Within r2SCAN fit to orders, Monte Carlo, rutile-type PdF2 (space group P42/mnm) (transition: Néel) is found to have a T_N (fit to magnetic configurations) of 301 K. In experiments on it, the Néel temperature is 217 K (rutile).